* LaScSi2O7 (space group C2): PBEsol theoretical band gap 4.70 eV
* InGaP2 (space group P3m1): PBEsol theoretical band gap 0.61 eV [expt.: InGaP2 (phase not stated): band gap 1.83 eV (p-type)]
* Ge2SiN4 (space group Pm): HSE06@PBE theoretical band gap 4.40 eV
* Zr2Sn2TeS3Se4, sheet: HSE06@PBE theoretical band gap 0.66 eV
* AlB2-type magnesium diboride (space group P6/mmm): PBE theoretical band gap 0.00 eV [expt.: band gap 0 eV (a metal, no gap)]
* MnFePdNi (space group P4mm): r2SCAN theoretical band gap 0.00 eV
* Hf4CN3 (space group I4/mmm), P = 8 GPa: LAK theoretical band gap 0.00 eV
* CuBSe2 (space group Cm), P = 5 GPa: PBEsol theoretical band gap 0.00 eV
* Sn2Zn3O5 (space group Imm2): PBE theoretical band gap 0.99 eV
* ordered W0.5Mo0.5 (space group Cmme), +1% isotropic strain within the (010) plane: PBE theoretical band gap 0.00 eV
* SnCd2Se2Te (space group Immm), lattice parameters set to SnGe2Se2Te values: TPSS theoretical band gap 0.00 eV
* BaSrTiHfO6 (space group I-4), -2% isotropic strain within the (110) plane: PBEsol theoretical band gap 2.56 eV
* ZrTi3O8 (space group C222): HSEsol theoretical band gap 3.64 eV
* SnSiS4 (space group C2): HSE06 theoretical band gap 2.75 eV
* indium(III) phosphide: HSE06+D3(BJ) theoretical band gap 1.49 eV [expt.: band gap 1.29 eV (zinc-blende)]
* AgCuGa2Se4 (space group I-4): mBJ theoretical band gap 1.03 eV
* ordered AlP0.5As0.5 (space group R3m), +0.5% [0001] uniaxial strain: HSE06@PBE theoretical band gap 2.04 eV
* Bi2S3 (space group R-3m), -0.75% biaxial strain in the (0001) plane: r²SCAN+D4 theoretical band gap 1.10 eV [expt.: unstrained Bi2S3 (Pnma): band gap 1.33 eV]
* ordered MoS1.75Se0.25 (space group Cm), +1% [010] uniaxial strain: HSE06@PBE theoretical band gap 1.32 eV
* ordered In0.25Ga0.75Se (space group P3m1): HSE06@PBE theoretical band gap 1.23 eV
* LiAuS (space group P6_3/mmc): PBEsol theoretical band gap 0.00 eV
* PtPd3Ge2Si2 (space group Pm), at 2 GPa: PBEsol theoretical band gap 0.00 eV
* CrNbN2 (space group P4/mmm), +0.8% [001] uniaxial strain: PBEsol theoretical band gap 0.00 eV
* HfTiNi2Sn2 (space group Pmn21), +4.5% biaxial strain in the (100) plane: RPBE (remark: doubtful: the gap is so narrow that the bands may be crossed or inverted) theoretical band gap 0.08 eV